- BaH2Pd [R-3m]: PET-OMat-S (machine-learned potential) formation energy -0.49 eV per atom
- AsGa4P3 [P-43m]: DFT (PBEsol) formation energy -0.38 eV per atom
- In3AlAs2Sb2 [P3m1]: r2SCAN+D3(BJ) (remark: doubtful: it includes the strain energy of another functional's geometry) formation energy -0.27 eV per atom
- IrLaOSi [P4/nmm]: LAK formation energy -2.04 eV per atom
- CsIN3Rb [P4212]: r2SCAN+D3(BJ) formation energy -0.81 eV per atom
- Al3W4 [I4/mmm]: PET-OMat-S (machine-learned potential) formation energy -0.06 eV per atom
- CsO2Sc [P63/mmc]: DFT-LDA formation energy -2.98 eV per atom
- Hf2InTi [P4/mmm]: r2SCAN+SOC formation energy -0.14 eV per atom
- As3Ga3In2Sb2 [R3m]: r2SCAN meta-GGA formation energy -0.29 eV per atom
- La2CuSi [Fm-3m]: optB88-vdW formation energy -0.42 eV per atom
- HfCu4Ga [F-43m]: HSE06 hybrid DFT formation energy -0.11 eV per atom
- pyrite-type O2Ru: HSE06 hybrid DFT formation energy -0.85 eV per atom [experiment: O2Ru (P42/mnm): formation enthalpy = -72.8 kcal/mol, or -1.05 eV/atom (298 K)]
- Al5Ge [Cmmm]: HSE06 hybrid DFT (remark: doubtful: it includes the strain energy of another functional's geometry) formation energy 0.09 eV per atom
- AsNb2P [R3m]: DFT-LDA (remark: doubtful: it includes the strain energy of another functional's geometry) formation energy -0.72 eV per atom
- BaP [C2/m]: HSE06 hybrid DFT (remark: doubtful: it includes the strain energy of another functional's geometry) formation energy -1.09 eV per atom
- P2VW [Imm2]: PET-MAD-S 1.6 (machine-learned potential) formation energy -0.66 eV per atom
- GePb2Si [P3m1]: OFR2 (remark: doubtful: it includes the strain energy of another functional's geometry) formation energy 0.33 eV per atom
- AgIK2O [P4/mmm]: r2SCAN meta-GGA formation energy -1.21 eV per atom
- Nb3Pd8Ti [Immm]: r2SCAN+SOC (remark: doubtful: it includes the strain energy of another functional's geometry) formation energy -0.47 eV per atom
- Zn3Si [Pmmm]: HSE06 hybrid DFT (remark: doubtful: it includes the strain energy of another functional's geometry) formation energy 0.22 eV per atom
- TaPd2P2 [P-3m1]: DFT-LDA formation energy -0.52 eV per atom
- Ag5Hf [P-62m]: DFT (PBEsol) formation energy -0.01 eV per atom
- AlAuNb [P-6m2]: HSE06 hybrid DFT (remark: doubtful: it includes the strain energy of another functional's geometry) formation energy -0.29 eV per atom
- CuPt2W [P4/mmm]: HSE06 hybrid DFT (remark: doubtful: it includes the strain energy of another functional's geometry) formation energy -0.30 eV per atom